Computed values

HfZrO4 (Pc), N on O's site next to Si on Hf's site, polar orthorhombic phase, Hf and Zr in alternate (001) planes, charge -1, at a 4-fold site of O, C1 symmetry, local vibrational mode: the highest of 3, mainly a stretch of Si-N by r2SCAN → KE(defect N)/KE(mode) 0.59, KE(defect Si)/KE(mode) 0.32, fractional contribution to the kinetic energy of the mode from one oxygen atom located 1.64 Å from the defect silicon 0.05
4H-SiC (P6$_3$mc, No. 186), ($\mathrm{C_{Si}}$ + $\mathrm{Ga_{Si}}$) complex, 4H polytype, charge -1, Cs symmetry, local vibrational mode: the 4th highest of 4, mainly a stretch of C-C, in a phonon gap by r2SCAN → fraction of the mode's kinetic energy on one C atom 1.69 Å from the defect C (larger fraction of 2 such atoms) 0.42, fraction of the mode's kinetic energy on a C atom 1.69 Å from the defect C (smaller fraction of 2 such atoms) 0.18, KE(defect C)/KE(mode) 0.12
cubic ZnS, $\mathrm{P_{S}}$ center, charge +3, C1 symmetry, local vibrational mode: the 2nd highest of 4 found about its light atoms, mainly a stretch of S-P by r2SCAN (remark: the defect has a further local mode, which wasn't calculated; the cell may be too small) → KE(defect P)/KE(mode) 0.48, fractional contribution to the kinetic energy of the mode from one sulfur atom located 2.19 Å from the defect phosphorus 0.42, fractional contribution to the kinetic energy of the mode from one sulfur atom located 2.17 Å from the defect phosphorus 0.04, tilt of the defect P atom's oscillation direction away from ⟨110⟩ 19 deg
zircon-type HfSiO$_4$, ($\mathrm{B_{Si}}$ + $\mathrm{Si_{Hf}}$) complex, charge -1, Cs symmetry, local vibrational mode: the 2nd highest of 3, mainly a stretch of O-B, in a phonon gap by r2SCAN → KE(defect B)/KE(mode) 0.36, fractional contribution to the kinetic energy of the mode from one oxygen atom located 1.53 Å from the defect boron 0.15, mode kinetic energy fraction on O at 1.45 Å from the defect B atom (higher value of 2 such neighbors) 0.13, KE(O)/KE(mode) for O at 1.45 Å from defect B (lower ratio of 2 such atoms) 0.13, fractional contribution to the kinetic energy of the mode from one oxygen atom located 1.57 Å from the defect boron 0.10, kinetic energy distribution (KED) fraction for one silicon atom in the vicinity of the defect 0.02
ZB GaAs, ($\mathrm{As_{Ga}}$ + $\mathrm{Be_{Ga}}$) complex, charge +1, Cs symmetry, local vibrational mode: the 2nd highest of 3 by r2SCAN → KE(defect Be)/KE(mode) 0.93, fractional contribution to the kinetic energy of the mode from one arsenic atom located 2.31 Å from the defect beryllium 0.02, tilt of the defect Be atom's oscillation direction away from ⟨100⟩ 14 deg
zinc-blende InP, ($\mathrm{P_{In}}$ + $\mathrm{S_{P}}$) complex, charge +1, C3v symmetry, local vibrational mode: the 6th highest of 6 found about its light atoms, 2-fold degenerate, in a phonon gap by r2SCAN (remark: further local modes may be missing) → fractional contribution to the mode's kinetic energy from the 3rd largest contributor of 3 indium atoms 2.52 Å from the defect's sulfur 0.04, fraction of the mode's kinetic energy on a nearby In atom (larger contribution of 2 such atoms) 0.04, normalised kinetic energy distribution (KED) weight of the In atom contributing less to the mode out of 2 nearby 0.04, KE_atom/KE_mode for P at 2.27 Å from the defect P (rank 3 of 3 such atoms, largest share first) 0.03
ferroelectric orthorhombic HfO$_2$, ($\mathrm{Sc_{Hf}}$ + $\mathrm{H_{i}}$) complex, charge 0, C1 symmetry, local vibrational mode: the 2nd highest of 3, a bend or wag of H across its bond to O by r2SCAN → KE(defect H)/KE(mode) 0.89, fractional contribution to the kinetic energy of the mode from one oxygen atom located 0.97 Å from the defect hydrogen 0.04
c-In$_2$O$_3$, ($\mathrm{Mo_{In}}$ + $\mathrm{Si_{In}}$) complex, charge +2, C1 symmetry, local vibrational mode: the 4th highest of 4 found about its light atoms by r2SCAN → mode kinetic energy fraction on O at 1.70 Å from the defect Si atom (higher value of 2 such neighbors) 0.32, KE(O)/KE(mode) for O at 1.70 Å from defect Si (lower ratio of 2 such atoms) 0.25, KE(defect Si)/KE(mode) 0.20, fractional contribution to the kinetic energy of the mode from one oxygen atom located 1.68 Å from the defect silicon 0.06, tilt of the defect Si atom's oscillation direction away from ⟨100⟩ 16 deg
zinc-blende GaP (F-43m, No. 216), ($\mathrm{N_{P}}$ + $\mathrm{H_{i}}$) complex, charge +1, C3v symmetry, local vibrational mode: the 2nd highest of 4, a bend or wag of H across its bond to N, 2-fold degenerate by r2SCAN → KE(defect H)/KE(mode) 0.91, KE(defect N)/KE(mode) 0.09
tungstenite (WS$_2$) (P6$_3$/mmc, No. 194), $\mathrm{N_{S}}$ center, 2H polytype, at the measured lattice, charge 0, C3v symmetry, local vibrational mode: the 2nd highest of 3, 2-fold degenerate by r2SCAN → KE(defect N)/KE(mode) 0.96
zinc-blende GaSb (F-43m), vacancy of Ga next to interstitial H, charge -2, C3v symmetry, local vibrational mode: the 2nd highest of 2, a bend or wag of H across its bond to Sb, 2-fold degenerate by r2SCAN (remark: less sure, as it changed much with one k-point) → KE(defect H)/KE(mode) 0.95
B4 ZnO, ($\mathrm{Al_{Zn}}$ + $\mathrm{Mg_{Zn}}$) complex, charge +1, Cs symmetry, local vibrational mode: the 6th highest of 9, in a phonon gap by r2SCAN → KE(O)/KE(mode) for O at 1.79 Å from defect Al (lower ratio of 2 such atoms) 0.03, angle of the mode eigenvector to the crystallographic c axis at the defect's magnesium atom 90 deg